First-principles data

- K₂Ce₂CoO₆ (C2/m, no. 12): r2SCAN+U saturation magnetic polarisation Js 0.18 T
- La₂EuH₈ (Immm, no. 71): DFT-r2SCAN saturation magnetic polarisation Js 0.62 T, spin polarization ratio at the Fermi level 97 %
- NaBeCrTe₃ (Cmcm, no. 63): r2SCAN+rVV10 saturation magnetic polarisation Js 0.23 T, spin polarization ratio at the Fermi level 78 %
- MnPtSbO₆ (C2/c, no. 15): r2SCAN+U saturation magnetic polarisation Js 0.47 T
- LaMnRuC2 (I-4m2): DFT-r2SCAN saturation magnetic polarisation Js 0.40 T, spin polarization ratio at the Fermi level -26 %
- Cu₂NiF₅ (Cmcm, no. 63): r2SCAN+U saturation magnetic polarisation Js 0.34 T, spin polarization ratio at the Fermi level -100 %
- Ta₄FePt (P4/mcc, no. 124): DFT-r2SCAN saturation magnetic polarisation Js 0.089 T, spin polarization ratio at the Fermi level 4 %
- Ag3ReBr2Cl6 (C2/m): r2SCAN+rVV10 saturation magnetic polarisation Js 0.080 T, spin polarization ratio at the Fermi level 100 %